At the DFT-r2SCAN level, LiAlTi2O6 [R3, No. 146] shows a formation enthalpy of -3.17 eV/atom.

According to DFT-r2SCAN, a CaMg2Zr3N6(130) slab [Fddd, No. 70] has a specific surface energy of 1.12 J/m2.